First-principles data

amorphous SiO$_2$ film surface with an areal OH density of 4.1/nm², reaction O-H* + Ru(acac)3 → O-Ru(acac)2* + Hacac (Ru(acac)3 = tris(acetylacetonato)ruthenium) at a full inhibitor layer of acetic acid (bound by AcOH + OH* → C2H3O2* + H2O; 3.4 per nm²), less one molecule per cell,, 1.45 nm² slab cell, gas phase at 10 Pa by transition-state theory on optB88-vdW//r2SCAN+rVV10 (remark: not checked against measurements; crowded by its periodic images; from a constrained structure, not a true saddle; one patch of a glass that a learned potential made; the slab has a lower form; the top may be a constrained point on the way into the layer; with estimated vibrations) → log10 of the net rate per site in s⁻¹, ignoring competing reactions (150 °C) -10.4, log10 of the net rate per site in s⁻¹, ignoring competing reactions (250 °C) -7.2, log10 of the net rate per site in s⁻¹, ignoring competing reactions (350 °C) -6.8